[r²SCAN+U+rVV10] monoclinic Cl6CoCsRh in C2: mean Bader basin volume (Cs) = 38.4 Å³, mean Bader basin volume (Co) = 10.5 Å³, mean Bader basin volume (Rh) = 13.2 Å³, mean Bader basin volume (Cl) = 28.3 Å³
[r²SCAN+rVV10] monoclinic Br6CsSc2 in C2/m: mean Bader basin volume (Cs) = 39.2 Å³, mean Bader basin volume (Sc) = 11.3 Å³, mean Bader basin volume (Br) = 38.5 Å³
[r²SCAN+U] tetragonal FeMg6O8Zn in P4/mmm: mean Bader basin volume (Mg) = 4.5 Å³, mean Bader basin volume (Zn) = 8.4 Å³, mean Bader basin volume (Fe) = 8.9 Å³, mean Bader basin volume (O) = 13.4 Å³
[r²SCAN+rVV10] monoclinic KScSe4Si in P2_1/m: mean Bader basin volume (K) = 21.9 Å³, mean Bader basin volume (Sc) = 11.5 Å³, mean Bader basin volume (Si) = 7.5 Å³, mean Bader basin volume (Se) = 35.5 Å³
[r2SCAN] rhombohedral B3Ba3InO9 in R-3: mean Bader basin volume (Ba) = 23.3 Å³, mean Bader basin volume (In) = 11.6 Å³, mean Bader basin volume (B) = 1.6 Å³, mean Bader basin volume (O) = 15.1 Å³
[r²SCAN+rVV10] Ba6RhP2I3 in C2/m: mean Bader basin volume (Ba) = 29.9 Å³, mean Bader basin volume (Rh) = 39.4 Å³, mean Bader basin volume (P) = 42.9 Å³, mean Bader basin volume (I) = 53.5 Å³
[r²SCAN+U] monoclinic BaCuO5Ru in C2/c: mean Bader basin volume (Ba) = 22.0 Å³, mean Bader basin volume (Cu) = 11.6 Å³, mean Bader basin volume (Ru) = 9.4 Å³, mean Bader basin volume (O) = 12.9 Å³
[r2SCAN] tetragonal Ni4Rh in I4/mmm: mean Bader basin volume (Ni) = 10.7 Å³, mean Bader basin volume (Rh) = 13.8 Å³
[r2SCAN] tetragonal CoSb5Zr10 in I422: mean Bader basin volume (Zr) = 17.7 Å³, mean Bader basin volume (Co) = 20.1 Å³, mean Bader basin volume (Sb) = 29.8 Å³
[r2SCAN] monoclinic Ga2Mg12Pd5 in C2/m: mean Bader basin volume (Mg) = 8.1 Å³, mean Bader basin volume (Pd) = 36.9 Å³, mean Bader basin volume (Ga) = 36.6 Å³
[r2SCAN] Ag2CuGeS4 in Pmn21: mean Bader basin volume (Ag) = 21.0 Å³, mean Bader basin volume (Cu) = 13.4 Å³, mean Bader basin volume (Ge) = 13.3 Å³, mean Bader basin volume (S) = 24.2 Å³
[r2SCAN] tetragonal CaGe3Mg4 in P4/mmm: mean Bader basin volume (Ca) = 16.0 Å³, mean Bader basin volume (Mg) = 7.1 Å³, mean Bader basin volume (Ge) = 43.5 Å³
[r²SCAN+rVV10] monoclinic AsBr5Ca4 in C2/m: mean Bader basin volume (Ca) = 14.0 Å³, mean Bader basin volume (As) = 40.5 Å³, mean Bader basin volume (Br) = 41.0 Å³
[r2SCAN] monoclinic CuIrRh4 in C2/m: mean Bader basin volume (Rh) = 13.9 Å³, mean Bader basin volume (Ir) = 14.9 Å³, mean Bader basin volume (Cu) = 10.7 Å³
[r2SCAN] orthorhombic O6RbSV in P2_12_12_1: mean Bader basin volume (Rb) = 26.7 Å³, mean Bader basin volume (V) = 6.9 Å³, mean Bader basin volume (S) = 3.6 Å³, mean Bader basin volume (O) = 16.3 Å³
[r2SCAN] La3Pt8Cu in R3m: mean Bader basin volume (La) = 19.3 Å³, mean Bader basin volume (Pt) = 19.6 Å³, mean Bader basin volume (Cu) = 15.6 Å³
[r²SCAN+rVV10] orthorhombic Bi2CaIn5 in Pbam: mean Bader basin volume (Ca) = 15.5 Å³, mean Bader basin volume (In) = 27.3 Å³, mean Bader basin volume (Bi) = 34.9 Å³
[r2SCAN] tetragonal Au12Mg3Ti in P4/mmm: mean Bader basin volume (Mg) = 5.7 Å³, mean Bader basin volume (Ti) = 10.3 Å³, mean Bader basin volume (Au) = 20.9 Å³
[r²SCAN+rVV10] orthorhombic C2H7N3O3 in Pna2_1: mean Bader basin volume (C) = 7.7 Å³, mean Bader basin volume (H) = 2.9 Å³, mean Bader basin volume (O) = 15.2 Å³, mean Bader basin volume (N) = 12.7 Å³
[r²SCAN+rVV10] triclinic C10H18Cl4CoN2O2 in P-1: mean Bader basin volume (N) = 9.3 Å³, mean Bader basin volume (H) = 4.7 Å³, mean Bader basin volume (Co) = 12.5 Å³, mean Bader basin volume (C) = 9.6 Å³, mean Bader basin volume (O) = 17.1 Å³, mean Bader basin volume (Cl) = 32.4 Å³
[r2SCAN] tetragonal Cr2Pt9V in P4/mmm: mean Bader basin volume (V) = 9.0 Å³, mean Bader basin volume (Cr) = 9.5 Å³, mean Bader basin volume (Pt) = 16.6 Å³
[r2SCAN] hexagonal Ba3La in P-6m2: mean Bader basin volume (Ba) = 54.9 Å³, mean Bader basin volume (La) = 63.8 Å³
[r2SCAN] tetragonal Al2Sc3Zn in P4/mmm: mean Bader basin volume (Sc) = 12.5 Å³, mean Bader basin volume (Zn) = 23.5 Å³, mean Bader basin volume (Al) = 26.4 Å³
[r2SCAN] SrLa2GeN4 in Cmcm: mean Bader basin volume (Sr) = 19.2 Å³, mean Bader basin volume (La) = 19.1 Å³, mean Bader basin volume (Ge) = 10.7 Å³, mean Bader basin volume (N) = 17.4 Å³